compound; case; method; remark; result
amorphous InGaZnO4 surface with an OH density of 6.9 nm⁻²; reaction Ru(PhEt)(Et-chd) → Ru(PhEt)* + Et-chd (Ru(PhEt)(Et-chd) = (1-ethyl-1,4-cyclohexadiene)(ethylbenzene)ruthenium), surface cell area 1.16 nm², p = 10 Pa; transition-state theory on rev-vdW-DF2//r2SCAN+rVV10; "this method missed its lab check on sticking probabilities; a lower path may exist; one patch of a glass that a learned potential made; the saddle may be that of another motion; the slab has a lower form; with estimated vibrations"; "log10 of the reverse rate constant in s⁻¹ (250 °C) 4.8; log10 of the reaction probability per collision (250 °C) -11.3"
SiO2(101) (α-cristobalite, 4.9 Si-H/nm²); reaction Mo(PhEt)2 → Mo(PhEt)* + PhEt (Mo(PhEt)2 = bis(ethylbenzene)molybdenum), surface cell area 1.63 nm², p = 10 Pa; transition-state theory on rev-vdW-DF2//r2SCAN+rVV10; "this method missed its lab check on sticking probabilities; a lower path may exist; from a constrained structure, not a true saddle; with estimated vibrations"; "log10 of the net rate per site in s⁻¹, ignoring competing reactions (150 °C) -25.6; log10 of the net rate per site in s⁻¹, ignoring competing reactions (250 °C) -20.7; log10 of the net rate per site in s⁻¹, ignoring competing reactions (350 °C) -17.4; log10 of the net rate per site in s⁻¹, ignoring competing reactions (450 °C) -15.0"
pristine TiN(100); "reaction [C6H5S]* + Mo(CO)6 → [C6H5S]Mo(CO)5* + CO at a full inhibitor layer of benzenethiol (bound by PhSH → C6H5S* + ½ H2; 2.8 per nm²), surface cell area 1.78 nm², p = 10 Pa"; transition-state theory on optB88-vdW//r2SCAN+rVV10; "not checked against measurements; an unconfirmed saddle; its electronic state is in doubt; the separated products may be too high; with estimated vibrations"; "log10 of the net rate per site in s⁻¹, ignoring competing reactions (150 °C) -7.9; log10 of the net rate per site in s⁻¹, ignoring competing reactions (250 °C) -6.8; log10 of the net rate per site in s⁻¹, ignoring competing reactions (350 °C) -6.0"
bare W(110); "NH3 adsorbed on a full inhibitor layer of butanethiol (bound by BuSH → C4H9S* + ½ H2; 6.1 per nm²), 1.48 nm² cell"; optB88-vdW//r2SCAN+rVV10; "r2SCAN+rVV10 missed its lab check on layers' densities and losses; includes a rearrangement of the surface"; molecular adsorption energy (negative if bound) -0.14 eV